Calculated properties

A N–Nb defect pair (N(i)–Nb(Hf)) in monoclinic HfO2 [P21/c] (charge -1, spin 1/2, about C1 symmetry, nucleus: Hf with 7 O at 2.03 to 2.86 Å and 1 N at 2.18 Å, 3.53 Å from the atom with the most spin) was studied in DFT-HSE06 (remark: this charge is never the stable one), where its net spin on the atom (in its Voronoi cell) equals 0.008 electrons, its net s spin on the atom (in its PAW sphere) equals 0.001 electrons and its net d spin on the atom (in its PAW sphere) equals 0.007 electrons.